Computed values

* GaAl3BAs5 (R3m, rhombohedral): PET-OMat-S (machine-learned potential) (remark: without LO-TO splitting) highest phonon wavenumber at q = 0 (without LO–TO splitting) 613 cm^-1
* Lu2MoO6 (I-42m): r²SCAN (remark: without LO-TO splitting) highest phonon wavenumber at q = 0 (without LO–TO splitting) 961 cm^-1
* Cu2ZnSiS2Se2 (Fmm2, orthorhombic), P = 6 GPa: DFT-LDA (remark: without LO-TO splitting) highest phonon wavenumber at q = 0 (without LO–TO splitting) 498 cm^-1
* Ra2AuInO4 (P4/mmm, tetragonal), +1.5% equibiaxial strain in (110), other strain components zero: r²SCAN (remark: without LO-TO splitting) highest phonon wavenumber at q = 0 (without LO–TO splitting) 599 cm^-1
* Ga5Sc3N8 (P3m1, trigonal): r²SCAN (remark: without LO-TO splitting) highest phonon wavenumber at q = 0 (without LO–TO splitting) 735 cm^-1
* K2HgSnSe4 (I-42m, tetragonal), ε_biax = -3% in the (001) plane: HSE (remark: without LO-TO splitting) highest phonon wavenumber at q = 0 (without LO–TO splitting) 246 cm^-1
* BaZn3Al (I4mm, tetragonal): HSE (remark: without LO-TO splitting) highest phonon wavenumber at q = 0 (without LO–TO splitting) 244 cm^-1
* In6PAs5 (C222, orthorhombic): PET-OMAD-S (machine-learned potential) (remark: without LO-TO splitting) highest phonon wavenumber at q = 0 (without LO–TO splitting) 302 cm^-1
* chalcopyrite ZnSnN2, ε_biax = -1% in the (001) plane: GGA-PBEsol (remark: without LO-TO splitting) highest phonon wavenumber at q = 0 (without LO–TO splitting) 648 cm^-1
* Ba3CaN2O (P4/mmm): r²SCAN (remark: without LO-TO splitting) highest phonon wavenumber at q = 0 (without LO–TO splitting) 402 cm^-1
* MnNiCu2 (I-4m2, tetragonal): HSE (remark: without LO-TO splitting) highest phonon wavenumber at q = 0 (without LO–TO splitting) 250 cm^-1
* CsPt2Se3 (R-3m, rhombohedral): GGA-PBEsol (remark: without LO-TO splitting) highest phonon wavenumber at q = 0 (without LO–TO splitting) 230 cm^-1